Simulation summary

Formula, Space group, Functional, Result
PtNiCo, "Ama2, #40", DFT (r2SCAN), formation energy -0.07 eV per atom
BaPdP2O7, Pnma, r2SCAN+rVV10, V/N 14.1 Å³ per atom